Simulation summary

## W3O8 (#55)
rev-vdW-DF2 results
d_min(O-O): 2.359 Å
closest O-W contact: 1.823 Å
d_min(W-W): 3.287 Å

## (012) twin boundary in monoclinic ZrO2
r2SCAN results
remark: a lower structure may exist; may depend on the cell's size
r_min(O–O): 2.49 Å
O-Zr distance of closest approach: 1.92 Å
r_min(Zr–Zr): 3.21 Å

## V8O (#136)
rev-vdW-DF2 results
remark: open d shells are described poorly without a U
d_min(O-O): 2.958 Å
closest O-V contact: 1.919 Å
d_min(V-V): 2.468 Å